DFT results

monoclinic Fe$_3$CoPd$_2$ (No. 10)
functional: PBEsol+DMFT
largest local d moment surviving at long times in the paramagnet: 2.546 μ_B
max. d-shell μ$_{inst}$: 2.774 μ_B

tetragonal Hf$_3$Ru$_2$Ir (No. 123)
functional: PBEsol+DMFT
largest local d moment surviving at long times in the paramagnet: 0.090 μ_B
max. d-shell μ$_{inst}$: 1.463 μ_B
quasiparticle mass renormalization: 1.063

tetragonal LuTi$_2$Ir$_2$ (No. 139)
functional: PBEsol+DMFT
largest local d moment surviving at long times in the paramagnet: 0.118 μ_B
max. d-shell μ$_{inst}$: 1.583 μ_B
quasiparticle mass renormalization: 1.085

Cu3Au-type TiPt$_3$
functional: PBEsol+DMFT
largest local d moment surviving at long times in the paramagnet: 0.103 μ_B
max. d-shell μ$_{inst}$: 1.554 μ_B
quasiparticle mass renormalization: 1.087

orthorhombic RhPt$_2$Ga$_2$ (No. 65)
functional: PBEsol+DMFT
largest local d moment surviving at long times in the paramagnet: 0.003 μ_B
max. d-shell μ$_{inst}$: 1.165 μ_B
quasiparticle mass renormalization: 1.025

γ-MoC (P-6m2)
functional: PBEsol+DMFT
largest local d moment surviving at long times in the paramagnet: 0.051 μ_B
max. d-shell μ$_{inst}$: 1.704 μ_B
quasiparticle mass renormalization: 1.061

ZrNbAl (P4/nmm)
functional: PBEsol+DMFT
largest local d moment surviving at long times in the paramagnet: 0.138 μ_B
max. d-shell μ$_{inst}$: 1.745 μ_B
quasiparticle mass renormalization: 1.060

trigonal BaSrNi$_2$S$_6$ (No. 164), 2:2 superlattice
functional: PBEsol+DMFT
largest local d moment surviving at long times in the paramagnet: 0.039 μ_B
max. d-shell μ$_{inst}$: 1.102 μ_B

Ti2Fe2Ni2GaAl (P-4m2)
functional: PBEsol+DMFT
largest local d moment surviving at long times in the paramagnet: 0.520 μ_B
max. d-shell μ$_{inst}$: 1.731 μ_B
quasiparticle mass renormalization: 1.612

rhombohedral HfIrNiSi$_3$ (No. 160)
functional: PBEsol+DMFT
largest local d moment surviving at long times in the paramagnet: 0.032 μ_B
max. d-shell μ$_{inst}$: 1.015 μ_B
quasiparticle mass renormalization: 1.014

tetragonal TaNbMn$_2$Ni$_4$ (No. 123), 1:1 superlattice
functional: PBEsol+DMFT
largest local d moment surviving at long times in the paramagnet: 2.158 μ_B
max. d-shell μ$_{inst}$: 2.767 μ_B

tetragonal Mn$_4$Co$_2$SnSi (No. 115), 1:1 superlattice
functional: PBEsol+DMFT
largest local d moment surviving at long times in the paramagnet: 3.076 μ_B
max. d-shell μ$_{inst}$: 3.328 μ_B

Fe2CoNi2Ir7 (Cmmm), 1 + 1 superlattice
functional: PBEsol+DMFT
largest local d moment surviving at long times in the paramagnet: 1.411 μ_B
max. d-shell μ$_{inst}$: 2.241 μ_B
quasiparticle mass renormalization: 1.886

NaLiTiCrSe4 (P2), 2 + 2 superlattice
functional: PBEsol+DMFT
largest local d moment surviving at long times in the paramagnet: 3.568 μ_B
max. d-shell μ$_{inst}$: 3.739 μ_B

NiO2, sheet, two layers, parallel, O over Ni
functional: PBEsol+DMFT
largest local d moment surviving at long times in the paramagnet: 0.040 μ_B
max. d-shell μ$_{inst}$: 1.190 μ_B

L12 FePt$_3$ (No. 221)
functional: PBEsol+DMFT
remark: not the ground state
largest local d moment surviving at long times in the paramagnet: 2.892 μ_B
max. d-shell μ$_{inst}$: 3.037 μ_B

tetragonal Ta$_3$Fe$_2$ (No. 139)
functional: PBEsol+DMFT
largest local d moment surviving at long times in the paramagnet: 1.205 μ_B
max. d-shell μ$_{inst}$: 2.039 μ_B
quasiparticle mass renormalization: 3.070

orthorhombic Cu$_2$AuGaSe$_2$S$_2$ (No. 42), 1:1 superlattice
functional: PBEsol+DMFT
largest local d moment surviving at long times in the paramagnet: 0.015 μ_B
max. d-shell μ$_{inst}$: 0.391 μ_B
quasiparticle mass renormalization: 1.005

hexagonal MnIr$_3$ (No. 194)
functional: PBEsol+DMFT
remark: not the ground state
largest local d moment surviving at long times in the paramagnet: 1.751 μ_B
max. d-shell μ$_{inst}$: 2.674 μ_B
quasiparticle mass renormalization: 2.231

orthorhombic TiCoPtAl (No. 51)
functional: PBEsol+DMFT
largest local d moment surviving at long times in the paramagnet: 0.199 μ_B
max. d-shell μ$_{inst}$: 1.602 μ_B
quasiparticle mass renormalization: 1.248

hexagonal V$_2$InC (No. 194)
functional: PBEsol+DMFT
largest local d moment surviving at long times in the paramagnet: 0.169 μ_B
max. d-shell μ$_{inst}$: 1.822 μ_B
quasiparticle mass renormalization: 1.235

tetragonal Li$_4$Ni (No. 139)
functional: PBEsol+DMFT
largest local d moment surviving at long times in the paramagnet: 0.211 μ_B
max. d-shell μ$_{inst}$: 0.937 μ_B
quasiparticle mass renormalization: 1.420

orthorhombic CoTeS (No. 31)
functional: PBEsol+DMFT
remark: doubtful: the result may owe much to the strain of another method's geometry
largest local d moment surviving at long times in the paramagnet: 0.654 μ_B
quasiparticle mass renormalization: 2.207

tetragonal HfFeIr$_2$Co$_2$Ga$_2$ (No. 115)
functional: PBEsol+DMFT
largest local d moment surviving at long times in the paramagnet: 2.507 μ_B
max. d-shell μ$_{inst}$: 2.735 μ_B

CMo2 (P-3m1)
functional: PBEsol+DMFT
largest local d moment surviving at long times in the paramagnet: 0.086 μ_B
max. d-shell μ$_{inst}$: 1.748 μ_B
quasiparticle mass renormalization: 1.105

MnWP2 (P63/mmc)
functional: PBEsol+DMFT
largest local d moment surviving at long times in the paramagnet: 1.360 μ_B
max. d-shell μ$_{inst}$: 2.260 μ_B
quasiparticle mass renormalization: 3.102

hexagonal TiAlB$_4$ (No. 191), 1:1 superlattice
functional: PBEsol+DMFT
largest local d moment surviving at long times in the paramagnet: 0.157 μ_B
max. d-shell μ$_{inst}$: 1.565 μ_B
quasiparticle mass renormalization: 1.141

tetragonal CoCu$_2$Ni$_2$ (No. 107)
functional: PBEsol+DMFT
largest local d moment surviving at long times in the paramagnet: 1.116 μ_B
max. d-shell μ$_{inst}$: 1.679 μ_B
quasiparticle mass renormalization: 2.527

tetragonal Fe$_2$MnPt$_2$Ni (No. 99)
functional: PBEsol+DMFT
remark: not the ground state
largest local d moment surviving at long times in the paramagnet: 3.573 μ_B
max. d-shell μ$_{inst}$: 3.729 μ_B

tetragonal MoPdNi$_2$Ge$_2$ (No. 99)
functional: PBEsol+DMFT
largest local d moment surviving at long times in the paramagnet: 0.273 μ_B
max. d-shell μ$_{inst}$: 1.810 μ_B
quasiparticle mass renormalization: 1.298

Nb4MoCo3 (P4/mmm)
functional: PBEsol+DMFT
largest local d moment surviving at long times in the paramagnet: 0.457 μ_B
max. d-shell μ$_{inst}$: 1.743 μ_B
quasiparticle mass renormalization: 1.521

cubic HfNi$_4$Ag (No. 216)
functional: PBEsol+DMFT
largest local d moment surviving at long times in the paramagnet: 0.107 μ_B
max. d-shell μ$_{inst}$: 1.015 μ_B
quasiparticle mass renormalization: 1.533